DFT results

monoclinic SiCO$_{4}$ (C2), pressure: 7.5 GPa
functional: DFT-PBEsol
d$_{max}$ from O to its first coordination shell: 1.611 Å
ΔV/V$_{0}$: -18.17 %